Calculated properties

We ran r2SCAN on indium(III) phosphide (space group F-43m, No. 216) (uniaxial tension along [100] superimposed on a constant hydrostatic pressure of 4 GPa, other stress components relaxed, stress and strain relative to the hydrostatic state) (remark: past the first instability in r2SCAN) and found that its transverse strain (along [010], at 25% tensile strain) is -6.9 %.
We ran r2SCAN on pentatungsten trisilicide (space group I4/mcm, No. 140) (W5Si3-type, uniaxial tension along [001], other stress components relaxed) (remark: past the first instability in r2SCAN) and found that its transverse strain (perpendicular to the load and to [100], at 22.5% tensile strain) is -4.4 %, its transverse strain (perpendicular to the load and to [100], at 25% tensile strain) is -4.7 %, its transverse strain (perpendicular to the load and to [100], at 27.5% tensile strain) is -5.0 %, its transverse strain (perpendicular to the load and to [100], at 30% tensile strain) is -5.3 %, its transverse strain (perpendicular to the load and to [100], at 32.5% tensile strain) is -5.6 % and its transverse strain (perpendicular to the load and to [100], at 35% tensile strain) is -5.8 %.
When KTO (space group Pm-3m, No. 221) (cubic perovskite phase, loaded in tension along [110] under uniaxial-stress conditions) is calculated with r2SCAN (remark: run without spin, though a magnetic state lies lower at the highest stress; past the first instability in r2SCAN), the transverse strain (along [001], at 45% tensile strain) is -3.0 %.
When silicon carbide (space group F-43m, No. 216) (uniaxial tension along [100] superimposed on a constant hydrostatic pressure of 8 GPa, other stress components relaxed, stress and strain relative to the hydrostatic state) is calculated with r2SCAN, the transverse strain (perpendicular to the load and to [010], at 30% tensile strain) is -2.7 %, the transverse strain (perpendicular to the load and to [010], at 32.5% tensile strain) is -2.4 %, the transverse strain (perpendicular to the load and to [010], at 35% tensile strain) is -2.7 %, the transverse strain (perpendicular to the load and to [010], at 37.5% tensile strain) is -2.9 % and the transverse strain (perpendicular to the load and to [010], at 40% tensile strain) is -3.6 %.
When Ni3Si (space group Pm-3m) (L12 structure, in tension along [100], other stresses relaxed) is calculated with r2SCAN (remark: run without spin, though a magnetic state lies lower at the highest stress), the transverse strain (along [010], at 1% tensile strain) is -0.3 % and the transverse strain (along [010], at 2.5% tensile strain) is -0.8 %.
We ran r2SCAN on boron phosphide (space group F-43m, No. 216) ([100] tensile deformation with full transverse and shear relaxation) (remark: past the first instability in r2SCAN) and found that its transverse strain (perpendicular to the load and to [010], at 30% tensile strain) is -0.4 %, its transverse strain (perpendicular to the load and to [010], at 32.5% tensile strain) is -0.3 %, its transverse strain (perpendicular to the load and to [010], at 35% tensile strain) is -0.5 %, its transverse strain (perpendicular to the load and to [010], at 37.5% tensile strain) is -0.4 % and its transverse strain (perpendicular to the load and to [010], at 40% tensile strain) is -0.9 %.
When CuBe (space group Pm-3m) (in tension along [111], other stresses relaxed) is calculated with r2SCAN, the transverse strain (along [1-10], at 1% tensile strain) is -0.2 %, the transverse strain (along [1-10], at 2.5% tensile strain) is -0.4 %, the transverse strain (along [1-10], at 5% tensile strain) is -0.8 %, the transverse strain (along [1-10], at 7.5% tensile strain) is -1.2 % and the transverse strain (along [1-10], at 10% tensile strain) is -1.7 %.
When an ordered alloy with Sb on 1 of 16 Mo sites in Mo (space group Im-3m) (neutral Mo15Sb cell of symmetry Pm-3m, in tension along [100], other stresses relaxed) is calculated with r2SCAN, the transverse strain (along [010], at 1% tensile strain) is -0.3 %, the transverse strain (along [010], at 2.5% tensile strain) is -0.7 %, the transverse strain (along [010], at 5% tensile strain) is -1.4 %, the transverse strain (along [010], at 7.5% tensile strain) is -2.1 %, the transverse strain (along [010], at 10% tensile strain) is -2.9 % and the transverse strain (along [010], at 12.5% tensile strain) is -3.7 %.
We ran r2SCAN on zinc(II) oxide (space group P63mc, No. 186) (wurtzite, [0001] tension under constant 2 GPa hydrostatic tensile stress, other stress components relaxed, stress and strain relative to the hydrostatic state) and found that its transverse strain (along [2-1-10], at 1% tensile strain) is -0.3 %, its transverse strain (along [2-1-10], at 2.5% tensile strain) is -0.8 %, its transverse strain (along [2-1-10], at 5% tensile strain) is -1.5 %, its transverse strain (along [2-1-10], at 7.5% tensile strain) is -2.2 %, its transverse strain (along [2-1-10], at 10% tensile strain) is -2.7 % and its transverse strain (along [2-1-10], at 12.5% tensile strain) is -3.1 %.
When nickel disilicide (space group Fm-3m, No. 225) (C1 (fluorite) structure, fully relaxed tensile deformation in the [110] direction) is calculated with r2SCAN, the transverse strain (perpendicular to the load and to [001], at 15% tensile strain) is -1.3 %.
When TaAl3 (space group I4/mmm) (D022 structure, under a constant hydrostatic pressure of 4 GPa, in tension along [001], other stresses relaxed, stress and strain counted from the hydrostatic state) is calculated with r2SCAN (remark: past the first instability in r2SCAN), the transverse strain (perpendicular to the load and to [100], at 32.5% tensile strain) is -2.4 %.
When niobium trialuminide (space group I4/mmm, No. 139) (D0₂₂ structure, uniaxial compression along [001], other stresses relaxed) is calculated with r2SCAN, the transverse strain (along [100], at 12% compressive strain) is 3.2 %, the transverse strain (along [100], at 14% compressive strain) is 4.3 % and the transverse strain (along [100], at 16% compressive strain) is 5.6 %.